Computed values

O vacancy complexed with NH near the o-Hf0.5Zr0.5O2(100)/a-SiO2 heterointerface, orthorhombic Hf0.5Zr0.5O2 side, distance to interface 1 = 0.3 Å by HISS (remark: one site in one model; a metastable level in HSE06; the same calculation in HSE06 missed its lab check) → E(+1/0) − E_v, orthorhombic Hf0.5Zr0.5O2 1.59 eV